Simulation summary

When the band of the umbrella of CH3 bonded to N (mixed with the antisymmetric deformation of CH3 bonded to N; 6 modes per cell) at the reacting site after the step B-O-H* + Hf(NMe2)4 → B-O-Hf(NMe2)3* + HNMe2 (earlier: BCl3 binds at O-H and loses Cl as HCl, then H2O replaces the grafted group's Cl with OH, releasing HCl (twice)) on SiO2(101) (α-cristobalite, 4.9 single silanols/nm²) (in-plane cell area of 1.6 nm²) is calculated with r²SCAN+rVV10 (remark: not checked against measurements; the product may have lower forms), the absolute IR intensity A per cell (E-field perpendicular to the surface) is 5.1 km/mol.